Be3CdSeTe3 [Amm2, no. 38] by PET-OMat-S+D3(BJ) (machine-learned potential) => bulk elastic modulus 57 GPa
CuGa3P2Te2 [P-4m2, no. 115] by PET-OMat-S+D3(BJ) (machine-learned potential) => bulk elastic modulus 67 GPa